Simulation summary

tin dioxide (SnO₂) [C2/m] by r2SCAN+rVV10 => total (electronic + ionic) dielectric constant 9.5 [measured: SnO2 (cassiterite, P42/mnm): static permittivity 14 (natural mineral grains)]
KCd₆(P₃O₁₀)(P₂O₇)₂ [P2₁/m] by r2SCAN => total (electronic + ionic) dielectric constant 8.7
KBeAs [P6₃/mmc] by r2SCAN+rVV10 => total (electronic + ionic) dielectric constant 8.8
BaZn2V2O8 [P-3] by r2SCAN => total (electronic + ionic) dielectric constant 8.4
MgIn2Se4 [I-4] by r2SCAN => total (electronic + ionic) dielectric constant 8.9
CsLaO₂ [P6₃/mmc] by PBEsol => total (electronic + ionic) dielectric constant 20.9
mercuric iodate (Hg(IO₃)₂) [P2₁] by r2SCAN => total (electronic + ionic) dielectric constant 10.4
KNa2B3O6 [C2/c] by r2SCAN => total (electronic + ionic) dielectric constant 7.8
Ra₂BaI₃F₃ [P4/nmm] by r2SCAN => total (electronic + ionic) dielectric constant 9.1
SrSnP₂Se₆ [P2₁] by r2SCAN+rVV10 => total (electronic + ionic) dielectric constant 21.8
ZrVO₃(PO₄) [P-1] by r2SCAN => total (electronic + ionic) dielectric constant 10.1
K2NaAlF6 [Fm-3m] by r2SCAN+rVV10 => total (electronic + ionic) dielectric constant 5.8
lithium niobate-type magnesium titanate by HSE06 => total (electronic + ionic) dielectric constant 22.7 [measured: MgTiO3 (R-3): static permittivity 16 (microwave circulator material)]
Pb2TeSe [R-3m] by HSE06+D3 => total (electronic + ionic) dielectric constant 146.1
Al(CN₂)F [Pmmm] by HSE06 => total (electronic + ionic) dielectric constant 8.8
CsSrAsO4 [Cmcm] by r2SCAN => total (electronic + ionic) dielectric constant 11.3
KBeBO₃ [P2₁] by r2SCAN+rVV10 => total (electronic + ionic) dielectric constant 5.5
Na2NiSe2 [Cmc21] by r2SCAN => total (electronic + ionic) dielectric constant 12.0
ZrSe₂S [P2₁/m] by r2SCAN+rVV10 => total (electronic + ionic) dielectric constant 13.1
lead sulfide (PbS) [I4₁/amd] by r2SCAN+rVV10 => total (electronic + ionic) dielectric constant 226.0 [measured: PbS (Fm-3m): static permittivity 169 (298 K)]
NaPaO₃ [R3c] by r2SCAN+rVV10 => total (electronic + ionic) dielectric constant 17.2
Ge₃SeS₂ [Pnma] by r2SCAN => total (electronic + ionic) dielectric constant 15.3
ordered Hg₀.₅Cd₀.₅S [Ibam] by r2SCAN+rVV10 => total (electronic + ionic) dielectric constant 9.9
CaBO₂(OH) [P2₁] by r2SCAN => total (electronic + ionic) dielectric constant 6.7